{"formula": "HfZrNb2Se6Te2", "sg": "Pm", "xc": "revTPSS", "density of states within about 0.4 eV of the Fermi level [states/eV per atom]": 0.499}
{"formula": "RuIr2NiAl4", "sg": "No. 99", "case": "iridium-site platinum (14-fold site), 1 in every 8 substituted", "xc": "MS-PBEl", "density of states within about 0.4 eV of the Fermi level [states/eV per atom]": 0.275}